Simulation summary

formula, space group, method, result
Cr₂GaFrO₈, "P3̄, no. 147", r2SCAN+U, O 2p electron count per atom (filled states) 4.7; normalized first moment of the occupied O 2p projected density of states about the VBM -2.02 eV
VInI₂F, "P4/mmm, no. 123", r2SCAN+U+rVV10, calculated direct gap Eg^dir 0.67 eV; calculated fundamental gap including spin–orbit effects 0.58 eV
V₄Rb₂O₉, "P4₂/m, no. 84", r2SCAN+U, electron effective mass mn* (density of states) 18 m₀; effective density of states for electrons at T = 300 K 1.9e+21 cm⁻³; E(next same-spin CB) − E(lowest CB) 0.00 eV; valence-band hole effective mass 17 m₀; valence-band density-of-states effective mass 17 m₀; NV (300 K) 1.7e+21 cm⁻³
PbInCl3, R-3, r2SCAN+rVV10, average atomic basin volume of lead from Bader analysis 26.3 Å³; average atomic basin volume of indium from Bader analysis 30.0 Å³; average atomic basin volume of chlorine from Bader analysis 31.2 Å³
ordered Zr₂In₀.₅Ga₀.₅, "P4/mcc, no. 124", r²SCAN, Zr 4d contribution to N(EF) in states per eV per Zr atom 1.06; In 5s contribution to N(EF) in states per eV per In atom 0.027; In 5p contribution to N(EF) in states per eV per In atom 0.34; Ga 4s contribution to N(EF) in states per eV per Ga atom 0.019; Ga 4p contribution to N(EF) in states per eV per Ga atom 0.34
Bi₂Sr₈Sb₃, "Cmmm, no. 65", r2SCAN+rVV10, EFG tensor eigenvalue Vzz for Bi -13.7 ×10²¹ V/m²; bismuth electric field gradient (EFG) asymmetry parameter 0.57; Bi quadrupolar coupling constant CQ (absolute value) 140 MHz; max. NQR freq. (Bi) 22.7 MHz
VCoBiO₅, "P1̄, no. 2", r2SCAN+U, stiffness coefficient c11 117 GPa; stiffness coefficient c12 40.9 GPa; stiffness coefficient c13 38.1 GPa; stiffness coefficient c22 112 GPa; stiffness coefficient c23 34.5 GPa; stiffness coefficient c33 117 GPa
CH₈N₄O₄S, "P1̄, no. 2", r2SCAN+rVV10 shifted to the HSE06 gap, "direct absorption onset at α = 1 μm⁻¹ 7.07 eV; calculated onset energy in excess of the band gap Eg 0.06 eV; direct absorption onset at α = 10 μm⁻¹ 7.08 eV; linear absorption coefficient (direct transitions, 589 nm) 0.00 per μm; η_max of an ideal 0.5 μm thick solar cell (direct transitions only) 0.0 %"
C₁₆H₈Ag₂F₆N₂O₄, "C2/c, no. 15", r2SCAN+rVV10, valence-band density-of-states effective mass 9.1 m₀; NV (300 K) 6.8e+20 cm⁻³; energy separation between the two highest valence bands 0.00 eV
Ga₃AuSc₂, "Pmm2, no. 25", r²SCAN, Sc 3d electron count per atom (filled states) 1.9; normalized first moment of the occupied Sc 3d projected density of states about EF -1.99 eV; Au 5d electron count per atom (filled states) 9.5; normalized first moment of the occupied Au 5d projected density of states about EF -5.39 eV; Ga 4s electron count per atom (filled states) 1.1; normalized first moment of the occupied Ga 4s projected density of states about EF -7.12 eV
ZnFe₉Ge₂, "I4/mmm, no. 139", r²SCAN, color coordinate L* 78; CIELAB a* 2; yellowness (b*) 2; C* (CIELAB color) 3
copper indium phosphorus selenide, "P3̄1c, no. 163", r2SCAN+rVV10, stiffness coefficient c11 83.8 GPa; stiffness coefficient c12 46.3 GPa; stiffness coefficient c13 9.4 GPa; stiffness coefficient c33 32.0 GPa; stiffness coefficient c44 7.6 GPa; stiffness coefficient c15 -1.2 GPa
UAlNaO₅, "C2/c, no. 15", r²SCAN, Al 3p electron count per atom (filled states) 0.6; normalized first moment of the occupied Al 3p projected density of states about the VBM -2.96 eV; U 6d electron count per atom (filled states) 1.7; normalized first moment of the occupied U 6d projected density of states about the VBM -3.12 eV; U 5f electron count per atom (filled states) 2.4; normalized first moment of the occupied U 5f projected density of states about the VBM -1.86 eV
C₁₈H₁₅Cl₆NO₅, "P1, no. 1", r2SCAN+rVV10, EFG tensor eigenvalue Vzz for N -10.3 ×10²¹ V/m²; nitrogen electric field gradient (EFG) asymmetry parameter 0.21; N quadrupolar coupling constant CQ (absolute value) 5.07 MHz; max. NQR freq. (N) 4.07 MHz
InAgY, "Pnma, no. 62", r²SCAN, In 5p electron count per atom (filled states) 2.7; normalized first moment of the occupied In 5p projected density of states about EF -2.05 eV
MgBaGe, "P4/nmm, no. 129", r²SCAN, solar absorptance at zero transmittance 56 %; T_lum (film thickness 10 nm) 20 %; energy width ΔE of the hyperbolic window 0.00 eV; mean interband ε″ (800–2500 nm) 4.9
Ag2Zr3OF12, R-3m, r²SCAN, ΔHf -3.41 eV atom⁻¹
PuPtBaO₆, "P3̄1c, no. 163", r²SCAN, mh* (ab plane) 7.4 m₀; hole effective mass along the c axis 14 m₀
Ni₁₂TaHf₃, "P4/mmm, no. 123", r²SCAN, first-neighbor distance r(Ni–Ni) 2.56 Å; Ta–Ni nearest-neighbor distance 2.56 Å; Hf–Ni nearest-neighbor distance 2.61 Å
Sc₂CuTlS₄, "Cmcm, no. 63", r2SCAN shifted to the HSE06 gap, static refractive index n(0) 2.83; electronic dielectric constant 8.02; refractive index n (λ = 589 nm) 3.14; long-wavelength Δn 0.090; birefringence at 589 nm 0.230; direct absorption onset at α = 1 μm⁻¹ 1.83 eV
Sn₄Mg, "P2₁/c, no. 14", r²SCAN, Sn 5s electron count per atom (filled states) 1.5; normalized first moment of the occupied Sn 5s projected density of states about EF -7.19 eV; Sn 5p electron count per atom (filled states) 2.7; normalized first moment of the occupied Sn 5p projected density of states about EF -2.79 eV
Y2CoIr3Si4, P-4m2, r²SCAN, average atomic basin volume of yttrium from Bader analysis 14.2 Å³; average atomic basin volume of cobalt from Bader analysis 13.8 Å³; average atomic basin volume of iridium from Bader analysis 25.0 Å³; average atomic basin volume of silicon from Bader analysis 11.1 Å³
PtCuO₄, "P2₁/c, no. 14", r2SCAN+U, volume magnetization μ0M 0.56 T; Fermi-level spin polarization -54 %
Mn(C₃H₆O)₂(SCN)₂, "P1̄, no. 2", r2SCAN+rVV10, electron effective mass mn* (density of states) 8.0 m₀; effective density of states for electrons at T = 300 K 5.6e+20 cm⁻³; E(next same-spin CB) − E(lowest CB) 0.16 eV; valence-band hole effective mass 4.4 m₀; valence-band density-of-states effective mass 8.1 m₀; NV (300 K) 5.8e+20 cm⁻³